{"formula": "monoclinic HfTi3Se8", "sg": "C2/m", "case": "1.5 GPa", "xc": "revTPSS", "calculated energy gap [eV]": 0.00}
{"formula": "ReFeRhGe", "sg": "F-43m", "xc": "mBEEF", "remark": "doubtful", "V/N [Å^3/atom]": 13.4}
{"formula": "tetragonal BaCaMnO4", "sg": "I4mm", "xc": "r2SCAN", "remark": "doubtful", "directional harmonic mean hole mass ⟨1/mh*⟩⁻¹ [mₑ]": 1.360}
{"formula": "trigonal Ti2SnSSe5", "sg": "P3m1", "case": "at the lattice parameters of Hf2SnSSe5", "xc": "GW (G₀W₀@HSE06)", "calculated energy gap [eV]": 1.04}